First-principles data

## clean cobalt (0001) surface, reaction [C2H3O2]* + Ru(EtCp)2 → EtCp* + [C2H3O2]Ru(EtCp)* (Ru(EtCp)2 = bis(ethylcyclopentadienyl)ruthenium) at a full inhibitor layer of acetic acid (bound by AcOH → C2H3O2* + ½ H2; 6.8 per nm²), 1.47 nm² cell
r2SCAN+rVV10 results
remark: not checked against measurements; a surface atom is drawn up, over an unknown barrier; from a constrained structure, not a true saddle
apparent activation energy relative to the separated reactants: 5.79 eV
ΔE‡ (from the adsorbed state): 6.29 eV

## the gas-phase reaction [La(NHtBu)3]2 → 2 La(NHtBu)3
ωB97M-V//PBE0-D3(BJ) results
remark: not checked against measurements
dissociation enthalpy (T = 298 K): 222.0 kJ mol⁻¹
ΔG (298 K, 1 bar): 163 kJ mol⁻¹
ΔG (500 K, 1 bar): 120 kJ mol⁻¹
ΔG (700 K, 1 bar): 77 kJ mol⁻¹

## ZrCp(NMe2)3 adsorbed on α-cristobalite SiO2(101) with 4.9 single silanols per nm², coverage 0.61 per nm², reacted: ZrC11H24N3 (with H from the surface, on O)
ωB97M-V//r2SCAN+rVV10 results
remark: the same calculation in r2SCAN+rVV10 missed its lab check; other products may be lower
reactive chemisorption energy, gas-phase reference (negative = exothermic): -2.45 eV

## cubic wolfram (W) in Im-3m, cubic, W-site Ni impurity at the edge dislocation (b = 1/2⟨111⟩), Burgers vector 1/2⟨111⟩, line along ⟨112⟩, glide plane (110), one defect per 7.7 Å of line
DFT (PBEsol) results
shortest bond length of Ni at the dislocation core: 2.43 Å
q_Löwdin(Ni) at the dislocation core: 0.46 e
distance r from the core center, most stable site: 1.0 Å
excess Voronoi volume of the lowest-energy site, evaluated in the undecorated dislocation core: -2.8 %

## gaseous SnBr2I, name: dibromoiodotin
ωB97X-D3(BJ) results
harm. freq. (mode 1/6, ascending): 55 cm-1
harm. freq. (mode 2/6, ascending): 63 cm-1
harm. freq. (mode 3/6, ascending): 83 cm-1
harm. freq. (mode 4/6, ascending): 209 cm-1
harm. freq. (mode 5/6, ascending): 264 cm-1
harm. freq. (mode 6/6, ascending): 276 cm-1

## amorphous indium gallium zinc oxide with an atomic ratio of In:Ga:Zn = 2:2:1, 28 Ga atoms, defect-free, quenched sample 6
HSE06 on r2SCAN geometries results
remark: such values missed their lab check; a learned potential made the glass
mean absolute ⁷¹Ga NQCC (C_Q) over all Ga nuclei: 16.9 MHz
mean absolute ⁷¹Ga C_Q of the 19 GaO4 sites: 17.2 MHz
mean absolute ⁷¹Ga C_Q of the 9 GaO5 sites: 16.3 MHz

## cubic diamond (carbon), Cu at a substitutional site, charge -1, 2 unpaired electrons, no free-carrier scattering, 1e20 defects/cm³
PBEsol (partly with r2SCAN force constants) + T-matrix and Boltzmann transport results
remark: the same calculation in r2SCAN missed its lab check on dopants that give free carriers; leaves out scattering by the defect's spin or reorientation; rough, as its spin state depends on the k-points
loss of lattice thermal conductivity (LTC) at 300 K: 82 %
defect-induced thermal resistivity at 300 K: 2.0 m K/kW

## Al-doped monoclinic HfO₂ (P21/c) with Al on 12.5% of cation sites and charge-compensating vacancies on 3.12% of O sites, stress-free, one quasi-random Hf28Al4O62 cell
r2SCAN+rVV10 results
remark: not checked against measurements
tr(ε_∞)/3: 4.43

## cubic cobalt monosilicide (CoSi) in P2₁3, cubic, suspended (110)-oriented film, 0.62 nm in thickness,, 12 atomic layers, both faces Si-terminated and cut 0.58 Å above the next Co/Si layer, 300 K, current along [1-10]
RPBE on rescaled r2SCAN geometries results
remark: not checked against measurements; functionals differ widely on its moments
ballistic conductance per width G/W at -0.2 eV relative to the Fermi level: 2.27 G₀/nm
ballistic conductance per width G/W at -0.1 eV relative to the Fermi level: 2.44 G₀/nm
ballistic conductance per width G/W at +0.1 eV relative to the Fermi level: 2.38 G₀/nm
ballistic conductance per width G/W at +0.2 eV relative to the Fermi level: 2.92 G₀/nm

## gas-phase dissociative electron attachment e⁻ + Hf(NMe2)2(OMe) → Hf(NMe2)(OMe)⁻ + NMe2
r2SCAN-D4//ωB97X-D3(BJ) results
remark: not checked against measurements
0 K thermochemical limit for the reaction: 3.60 eV

## 5-atom Au nucleus on a Cu(100) substrate, lowest heaped or upright form
r2SCAN+rVV10 results
shortest intracluster Au–Au distance: 2.69 Å
shortest distance to a surface Cu atom: 2.48 Å
Bader charge transfer from the cluster to the support (positive when the cluster loses electrons): -1.26 e
net spin magnetization of the cluster by Hirshfeld partitioning: 0.0 μ_B
metal–support adhesion energy of the whole cluster, with the free cluster held in its adsorbed shape (positive if bound): 10.94 eV

## the gas-phase reaction SiH3N(C(CH3)(NCH(CH3)2))(CH(CH3)2) → SiH3N(C(CH3)(NCH(CH3)2))(CHCH3) + CH3
a collision-limit estimate on r2SCAN-D4//PBE0-D3(BJ) with Lindemann falloff results
remark: not checked against measurements
log k upper limit (base 10, k in s⁻¹) at 300 °C and 100 Pa N₂: -5.5